Compound	Space group	Theory	Result
ScCuZn$_3$	#11	r2SCAN meta-GGA	ρλ along the worst axis 23.5 ×10⁻¹⁶ Ω m²
Ti$_6$AuZn$_5$	#65	r2SCAN meta-GGA	ρλ along the worst axis 30.8 ×10⁻¹⁶ Ω m²
HfNb2Zn	P4/mmm	r2SCAN meta-GGA	ρλ along the worst axis 12.4 ×10⁻¹⁶ Ω m²
Ni$_3$InAs	#57	r2SCAN meta-GGA	ρλ along the worst axis 28.4 ×10⁻¹⁶ Ω m²
La2Au4Al3Si	P-4m2	r2SCAN meta-GGA	ρλ along the worst axis 24.3 ×10⁻¹⁶ Ω m²
SrAg$_6$P$_2$	#123	r2SCAN meta-GGA	ρλ along the worst axis 23.2 ×10⁻¹⁶ Ω m²
Sr$_2$Pd$_3$ZnGe$_4$	#115	r2SCAN meta-GGA	ρλ along the worst axis 26.4 ×10⁻¹⁶ Ω m²
PtGa	P63/mmc	r2SCAN meta-GGA	ρλ along the worst axis 26.1 ×10⁻¹⁶ Ω m²
MgRuGe	#129	r2SCAN meta-GGA	ρλ along the worst axis 134 ×10⁻¹⁶ Ω m²
Sc3AgAu2	P-3m1	r2SCAN meta-GGA	ρλ along the worst axis 13.9 ×10⁻¹⁶ Ω m²
Ca$_2$Au$_3$GaAl$_4$	#115	r2SCAN meta-GGA	ρλ along the worst axis 22.9 ×10⁻¹⁶ Ω m²
La2Ni4ZnGe3	P-4m2	r2SCAN meta-GGA	ρλ along the worst axis 25.5 ×10⁻¹⁶ Ω m²
YMnSi	#62	r2SCAN meta-GGA	ρλ along the worst axis 30.6 ×10⁻¹⁶ Ω m²
MoSi	#129	r2SCAN meta-GGA	ρλ along the worst axis 21.9 ×10⁻¹⁶ Ω m²
Y$_4$Ag	#87	r2SCAN meta-GGA	ρλ along the worst axis 41.8 ×10⁻¹⁶ Ω m²
Sc$_2$PdCuGa$_4$	#38	r2SCAN meta-GGA	ρλ along the worst axis 40.4 ×10⁻¹⁶ Ω m²
Hf2Fe3Ru	P63/mmc	r2SCAN meta-GGA	ρλ along the worst axis 27.0 ×10⁻¹⁶ Ω m²; transport spin polarization 6 %
La$_8$RuIn$_2$	#12	r2SCAN meta-GGA	ρλ along the worst axis 32.4 ×10⁻¹⁶ Ω m²
Ta$_4$W$_3$Al	#47	r2SCAN meta-GGA	ρλ along the worst axis 23.4 ×10⁻¹⁶ Ω m²
MgRhAuIn	P4mm	r2SCAN meta-GGA	ρλ along the worst axis 14.6 ×10⁻¹⁶ Ω m²
Ir$_2$CrGe	#139	r2SCAN meta-GGA	ρλ along the worst axis 30.3 ×10⁻¹⁶ Ω m²
Sr$_6$Rh$_2$Sn	#71	r2SCAN meta-GGA	ρλ along the worst axis 118 ×10⁻¹⁶ Ω m²; transport spin polarization -42 %
Mn6Zn2CN	P4/mmm	r2SCAN meta-GGA	ρλ along the worst axis 28.3 ×10⁻¹⁶ Ω m²; transport spin polarization 54 %
Cu$_6$Ag	#139	r2SCAN meta-GGA	ρλ along the worst axis 7.85 ×10⁻¹⁶ Ω m²